Simulation summary

Mg1 Pd7 Te2 [I4/mmm, tetragonal] | r²SCAN | computed band gap 0.00 eV
Ag2 Br6 Re1 [R-3, rhombohedral] | HSE06 | computed band gap 2.32 eV